Calculated properties

## a shorted capacitor of polar (Pca21) Hf0.5Zr0.5O2 (001) between N-ended TiN(111) electrodes, 8 cation planes thick, ordered alloy, rock-salt TiN strained to fit the film, abrupt single-domain model, polarization counted from cubic fluorite, with 1/2 O added and 1/2 H added for each outermost cation at its top interface, polarized away from the top interface
r2SCAN+rVV10 results
remark: not checked against measurements; an electrode reconstructed
out-of-plane zero-field polarization of the structure at the film center, relative to cubic fluorite: 63.8 μC/cm²
electric displacement field at the center of the film: 66.7 μC/cm²
perpendicular strain ε$_{⊥}$ at the centre of the film, measured from bulk with the same in-plane lattice: -0.6 %

## a shorted capacitor of wurtzite Al0.86B0.14N (0001) between Ti-ended TiN(111) electrodes, 8 cation planes thick, ordered alloy with zigzag chains of the rarer cation, rock-salt TiN strained to fit the film, single domain
r2SCAN+rVV10 results
remark: not checked against measurements; an interface reacted
zero-field out-of-plane polarisation of the structure at the film centre, referenced to the layered hexagonal structure: 140.2 μC/cm²
electric displacement field at the center of the film: 141.4 μC/cm²
perpendicular strain ε$_{⊥}$ at the centre of the film, measured from bulk with the same in-plane lattice: 0.2 %